Simulation summary

AlCu2InO4 (C2/m) by DFT (LDA) -> formation energy -1.76 eV per atom
Ga2AlPAs2 (Imm2) by PET-OMat-S (machine-learned potential) -> formation energy -0.42 eV per atom
Hf2TiS3Se3, freestanding sheet, under an in-plane biaxial strain of +1% by DFT-HSE06 (remark: doubtful) -> ionization potential 6.23 eV
NaSbMn2O6 (P4mm) by PBE+U -> net magnetic moment 0.60 μB per atom
ZrHf3O8 (C222), biaxially strained by +2% in the (010) plane, cell otherwise fixed by DFT-PBE -> calculated smallest direct gap 4.140 eV
InBi (Pmmn) by LDA (VWN) (remark: doubtful: it includes the strain energy of another functional's geometry) -> energy relative to the F-43m structure -55.78 meV/atom
MnZnSe2 (R3m) by DFT-PBE (remark: not the ground state) -> net magnetic moment 1.25 μB per atom
Co5Pd (R32), -1% strain applied along the [1-100] axis by SCAN -> density of states within about 0.2 eV of the Fermi level 0.707 states/eV per atom, spin polarisation near the Fermi level -65.46 %, largest spin moment on one atom 1.898 μB